Simulation summary

tetragonal Ga3PAs2 in I-4m2, +2.4% (001) biaxial strain, out-of-plane dimension fixed | PBEsol | calculated Eg (direct): 0.422 eV
tetragonal LiCd2AlO4 (lithium cadmium aluminum oxide) in I-42m | MACE-MPA-0 (machine-learned potential) | softest optical mode frequency at q = 0 (negative if unstable): 106.5 1/cm
rhombohedral K5H4F in R-3m, [0001], [11-20] shear strain component = +2.4% | PBEsol | E_strain: 0.510 meV per atom | shearing stress (τ): 0.322 GPa
orthorhombic VPd3 intermetallic in Fmmm | PBEsol | density of states N(E) averaged over approximately EF ± 0.4 eV: 0.895 states/eV per atom | spin polarisation of the electronic states near the Fermi level: 14.66 % | largest on-site spin moment: 0.337 μB
tetragonal PdAu2In intermetallic in P4/mmm | r2SCAN | formation energy from the elements: -0.31 eV/atom
α-Sn in Fd-3m, +2.4% biaxial strain in the (001) plane, other dimensions held | r2SCAN | ⟨dNN⟩: 2.890 Å | shortest Sn–neighbor distance in the first coordination shell: 2.890 Å | longest Sn–X distance (X = first-shell neighbor): 2.890 Å
NbW in Amm2 | PBEsol | V/N: 16.4 Å³/atom
V2TaIr in P42/mmc | r2SCAN | density of states N(E) averaged over approximately EF ± 0.2 eV: 0.622 states/eV per atom